Calculated properties

According to r2SCAN, an In atom (with a share of the trapped electrons; neighbours O at 2.13, 2.17 and 2.25 Å; nearest metal Zn at 2.64 Å; 1.4 Å from the defect) at an O vacancy (charge 0; the missing O was bonded to 2 In and 2 Zn; nearest metals In at 1.4 Å, Zn at 2.2 Å, Zn at 2.6 Å, Zn at 2.6 Å and In at 2.7 Å) in amorphous mixed oxide of indium, gallium and zinc in the atomic proportions 5:1:6 (remark: not checked against measurements; a learned potential made the glass; with the core hole its sign may differ) has an initial-state In 1s binding-energy shift (relative to its element's mean in the defect-free film) of 0.47 eV and an initial-state In 1s binding-energy shift (relative to the same atom without the defect) of 0.18 eV.

According to HSE06 ΔSCF on r²SCAN+rVV10 geometries, a surface Al atom (bonded to 4 O, and to Cl of the adsorbate; 1.0 Å below the adsorbate-free surface's top heavy atom) beside reacted HfCl4 (split into Cl3Hf (on Al and O) and Cl (on Al)) on bare amorphous Al2O3 (coverage 0.90 per nm²) (remark: its lab check passed, but had no case like this; one small patch, and a learned potential made the glass; other products may be lower) has a core-level Al 2p3/2 binding-energy shift (relative to the substrate's own line) of 0.36 eV.

At the one-shot HSE06 on r²SCAN+rVV10 orbitals and geometries level, a free-standing Hf$_{0.5}$Zr$_{0.5}$O$_2$ slab (parent phase: non-polar orthorhombic Pbcn, orientation: (100), cation layers: 5) (Miller indices referred to a 4.9 × 5.7 × 5.2 Å cell, alternating Hf and Zr planes, clean surface) (remark: not checked against measurements; the k-mesh can miss a band edge) shows an ionisation energy (mean of both faces) of 8.34 eV, an electron affinity (mean of both faces) of 2.71 eV and a calculated band gap (counting any surface states) of 5.6 eV.

According to HSE06 + Boltzmann transport with a constant mean free path, Zr$_5$Sb$_3$P (P6$_3$/mcm, hexagonal) (crystal structure from r2SCAN) (remark: the same calculation in r2SCAN missed its lab check) has an apparent carrier density from the size of the mean Hall coefficient at 295 K of 1.40 ×10²² cm⁻³ and a Hall mobility at 295 K per nm of mean free path of 2.18 cm²/(V s).

According to ωB97M-V/SMD//B3LYP-D4 with 12 explicit outer waters and a learned potential's vibrations, the aqueous conversion of [TiOF2(OH)2]²⁻ (square pyramidal, singlet) to [TiF2(OH)4]²⁻ (octahedral, singlet) (balanced by liquid water) (remark: not checked against measurements; unsure by about 10 kJ/mol) has a standard Gibbs energy change at 25 °C of 16.0 kJ/mol.

At the harmonic transition-state theory on r²SCAN+rVV10//rev-vdW-DF2 level, MoO$_2$(C$_2$H$_5$)Br* → MoO$_2$(C$_2$H$_4$)Br* + H* on Mo(110) (remark: the same calculation in rev-vdW-DF2 missed its lab check on barriers) shows a log10 of the forward rate constant in s⁻¹ (200 °C) of 7.9, a log10 of the forward rate constant in s⁻¹ (300 °C) of 8.7, a log10 of the forward rate constant in s⁻¹ (400 °C) of 9.3 and a log10 of the backward rate constant in s⁻¹ (300 °C, per site at unit coverages) of 2.1.

At the r²SCAN+rVV10 level, ClF3 adsorbed on Si0.5Ge0.5(100)-(2×1), with one H on each dimer atom (coverage 0.82 per nm², intact) (remark: one random arrangement of the alloy; at best metastable, as a reacted form is lower in r2SCAN+rVV10) shows a shortest bond from adsorbate Cl to surface H of 1.71 Å and a largest change in Cl-F bond length on adsorption of 0.142 Å.

At the HSE06 (relaxed in HSE06) level, amorphous indium zinc oxide (In:Zn = 5:1 in atomic ratio) with interstitial oxygen (at a site where it rests at charge 0 as a peroxide ion, with O bonded to Zn at 1.98 Å, Zn at 2.05 Å, In at 2.22 Å, and O bonded to Zn at 2.01 Å, In at 2.42 Å, In at 2.44 Å, Fermi level at the conduction band minimum, against ½O2) (remark: a learned potential made the glass; not checked against measurements, and a related check on crystals missed; one site in one model) shows a formation energy (charge 0) of 0.61 eV and a formation energy (charge -1) of 0.70 eV.

According to transition-state theory on optB88-vdW//r²SCAN+rVV10, PCl3 adsorbed on amorphous SiO$_2$ with 4.1 OH/nm² (1.45 nm² surface unit cell, gas-phase pressure of 10 Pa) (remark: not checked against measurements; one patch of a glass that a learned potential made; the slab has a lower form) has a log10 of the equilibrium fractional coverage by the intact molecule, ignoring reactions (250 °C) of -4.8.

At the LDA level, polar orthorhombic (Pca21) HfO2 with Sr on 6.25% of the cation sites and compensating vacancies on 3.12% of the O sites ((001) film at -2% biaxial strain, one quasi-random Hf30Sr2O62 cell) (remark: not checked against measurements) shows a mean static permittivity (at fixed strain) of 20.2, a static permittivity normal to the film (at fixed strain) of 21.9, a mean optical permittivity of 5.07, a static permittivity along the long axis a (at fixed strain) of 18.2, a static permittivity along b (at fixed strain) of 20.5 and a static permittivity along the polar axis c (at fixed strain) of 21.9.

According to optB88-vdW//rev-vdW-DF2, RhSi (101) (Pnma, orthorhombic) (outer planes as cut: Rh2/Si/Si/Si at depths of 0.0/0.2/0.7/1.8 Å, axes: 5.6 × 3.1 × 6.4 Å) (remark: not checked against measurements) has a work function of 4.8 eV.

According to ωB97X-D3(BJ), gaseous SiHF2Br (name: bromodifluorosilane) has a F-Si-H angle of 110 degrees.

According to r²SCAN molecular dynamics, one impact of a neutral 5 eV Ar atom on graphite(0001) (incident at 45° from the normal, on a line that passes 1.47 Å from C at the top and 0.92 Å from C at the top, slab at 0 K) (remark: not checked against measurements; one trajectory, not a mean) has a number of the slab's bonds left broken of 0.00.

According to CCSD(T)//ωB97X-D3(BJ), gaseous YCl3(CO) (name: carbonyltrichloroyttrium) (remark: not checked against measurements) has a vertical ionization energy of 11.40 eV, an adiabatic ionization energy of 10.48 eV, a vertical electron affinity of 0.66 eV, an adiabatic electron affinity of 1.75 eV and an anion vertical detachment energy of 2.45 eV.

According to LAK on r²SCAN geometries, an In atom (bonded to 6 O; to 5 O without the defect; 3.38 Å from the defect) at interstitial H (charge -1; as H on metal; nearest metals In at 1.7 Å, In at 1.9 Å, In at 2.7 Å, In at 2.8 Å and In at 3.4 Å) in a-InZnO (In:Zn = 1:1) (remark: such values missed their lab check, which had only other elements; a learned potential made the glass; usually not the lowest form at this charge) has a quadrupole coupling C_Q of ¹¹⁵In of 305 MHz.

At the RPBE//rev-vdW-DF2 level, CuAl (310) (C2/m, monoclinic) (outer planes as cut: Al/Cu/Cu/Al2 at depths of 0.0/0.2/0.5/0.9 Å, axes: 12.1 × 4.1 × 6.9 Å) (remark: not checked against measurements) shows a work function of 4.1 eV.

According to rev-vdW-DF2//r²SCAN+rVV10, the reaction HF(g) → HF(surface, split or whole) on hydroxylated rutile SnO2(110), with 4.7 terminal OH and 4.7 bridging OH per nm², after adsorbing 4.7 HF per nm² (1.29 nm² slab cell) (remark: not checked against measurements; sensitive to the slab's thickness) has a mean reaction energy (from zero up to this coverage) of -0.97 eV and a mean reaction energy (from 3.1 per nm² up to this coverage) of -1.06 eV.

At the transition-state theory on r²SCAN+rVV10 level, the reaction O-H* + MoCl5 → O-MoCl4* + HCl at a full inhibitor layer of ethanol (bound by EtOH + OH* → C2H5O* + H2O; 3.4 per nm²) on amorphous MoO$_3$ with 4.1 OH/nm² (model of the native oxide on Mo) (1.46 nm² surface unit cell, gas-phase pressure of 10 Pa) (remark: not checked against measurements; from a constrained structure, not a true saddle; one patch of a glass that a learned potential made; the products lie above the transition state; with estimated vibrations) shows a log10 of the net rate per site in s⁻¹, ignoring competing reactions (250 °C) of 3.1, a log10 of the net rate per site in s⁻¹, ignoring competing reactions (400 °C) of 3.2 and a log10 of the net rate per site in s⁻¹, ignoring competing reactions (550 °C) of 2.6.

According to HSE06 on r²SCAN geometries, an O atom (bonded to 1 In and 2 Ga; 3.62 Å from the defect) at an O vacancy holding one H (charge +1; as H on metal; the missing O was bonded to 1 In and 2 Ga; nearest metals Ga at 1.8 Å, In at 2.0 Å, Ga at 2.7 Å, Ga at 3.0 Å and In at 3.2 Å) in amorphous In-Ga oxide (In:Ga = 1:1) (remark: such values missed their lab check; a learned potential made the glass) has a quadrupole coupling C_Q of ¹⁷O of 5.44 MHz.

At the r²SCAN+rVV10//rev-vdW-DF2 level, CH$_3$N* → CH$_2$N* + H* on Rh(111) (remark: not checked against measurements; the slab's lower magnetic state isn't used) shows a reaction energy (each species adsorbed separately) of 0.06 eV.

According to RPBE//rev-vdW-DF2, an adlayer of atomic Ru on Ru/Si-terminated CsCl-type RuSi(110) (slab cell with a surface area of 0.97 nm²) (remark: not checked against measurements; the surface itself rearranges; lies above a mixture of thinner and denser layers in rev-vdW-DF2; the program warned about an electronic state) has a mean formation energy per adsorbate (10.3 per nm², against Ru(s)) of 0.96 eV.

According to a collision-limit estimate on PBE0-D3(BJ), the gas-phase reaction AlH2(NHtBu) → AlH2 + NHtBu (remark: not checked against measurements) has a log10 of an upper bound on the high-pressure rate constant in s⁻¹ (200 °C) of -25.8, a log10 of an upper bound on the high-pressure rate constant in s⁻¹ (300 °C) of -18.0 and a log10 of an upper bound on the high-pressure rate constant in s⁻¹ (400 °C) of -12.5.

At the PBEsol level, the P21/c monoclinic phase of ZrO$_2$ with Gd dopants at 6.25% of cation sites and charge-neutralizing O vacancies at 1.56% of sites (epitaxially strained to the (111) plane of the polar phase at +2% biaxial strain, in its own lowest-energy orientation, single Zr$_{30}$Gd$_2$O$_{63}$ SQS) (remark: not checked against measurements) shows a shortest edge of the pseudocubic cell of 4.998 Å, a middle edge of the pseudocubic cell of 5.143 Å and a longest edge of the pseudocubic cell of 5.344 Å.

At the HSE06-D3(BJ)//r²SCAN+rVV10 with a ωB97M-V cluster correction level, the etch step (*Ge)(*GeH)GeF2 + HF(g) → (*Ge)GeF3 + *GeH2 (HF breaking the Ge-Ge chain bond; once the site has reacted with 1 HF) on Ge(110), with one H on each top Ge atom (1.36 nm² cell) (remark: not checked against measurements) shows an adsorption energy before reaction (negative if bound) of -0.28 eV and a reaction energy (from the separated reactants to the product) of 0.05 eV.